Calculated properties

We ran r2SCAN+rVV10 on r2SCAN geometries on one impact of a neutral 25 eV Kr atom on surface obtained by adding 13.5 F atoms per nm² to pristine Si(100) with tilted dimers in p(2×2) order (straight down the normal, aimed 0.72 Å off the F atom sitting 1.0 Å above the top and 1.81 Å off the Si atom sitting 0.2 Å below the top, slab at 0 K) (remark: not checked against measurements; a longer run might end differently; one trajectory, not a mean) and found that its E_final − E_initial (relaxed slab + outgoing species at rest vs. untouched slab + free projectile) is 1.75 eV.